Simulation summary

PET-MAD-S 1.6 (machine-learned potential) gives ZrAuPb2 in P4/nmm, #129 a ΔHf of -0.19 eV atom⁻¹.
PET-OMAD-S (machine-learned potential) predicts that a sheet of MoW2Se6 has a min. optical phonon freq. at Γ (imag. as negative) of 117.6 1/cm.